When a single Hf-for-Ti substitution 4.0 Å under the terminating Al plane of Al3Ti(110) is calculated with BEEF-vdW on rescaled rev-vdW-DF2 geometries (remark: the same calculation in rev-vdW-DF2 missed its lab check on pure metals; run without spin, though it may be magnetic), the substitutional energy of Hf at the Ti site (μ_Hf and μ_Ti from the pure solids) is 0.15 eV.
When CH2CCHCCH(a) → CH2CCH(a) + CHC(a) at the Al-terminated RuAl(100) surface is calculated with harmonic transition-state theory on r2SCAN+rVV10//rev-vdW-DF2 (remark: the same calculation in rev-vdW-DF2 missed its lab check on barriers), the log10(kf/s⁻¹) at 200 °C is -1.5, the log10(kf/s⁻¹) at 300 °C is 1.1, the log10(kf/s⁻¹) at 400 °C is 3.0, the log10 of the reverse reaction rate per site in s⁻¹ at unit coverages and 300 °C is 6.6 and the log10 of the fraction of gas-phase collisions with the surface that lead to reaction at 300 °C is 0.0.